DFT results

- an O vacancy with added 2 F near the interface of amorphous HfO2 on amorphous SiO2, 0.3 Å into the amorphous HfO2 from interface 1: r2SCAN (remark: one site in one model; not checked against measurements) binding energy relative to 2 separated F interstitials 4.8 Å deep in amorphous SiO2 (positive for binding), with the Fermi level at the a-HfO2 CBM 1.51 eV